Simulation summary

1. NiOsAl4B4 in P4/m: vdW-DF-cx (remark: doubtful: it includes the strain energy of another functional's geometry) energy of mixing from NiAl2B2 and OsAl2B2 in the P4/mbm structure -3.784 meV/atom
2. BaMgAuGa2 in Imm2, (100) surface, 4.5 Å film: r2SCAN+SOC surface energy 0.76 J/m2
3. GeSi5(0 1 0) surface in P2/c, 10.9 Å film, hydrogen-capped: mTASK (remark: doubtful: the cell's symmetry or starting geometry may have kept it from a lower structure) electron affinity 3.09 eV
4. Y2HfN3 in I4/mmm, lanthanum substituting for yttrium (LaY), 1 in 10: HSE06 (remark: doubtful: it includes the strain energy of another functional's geometry) substitution energy 1.71 eV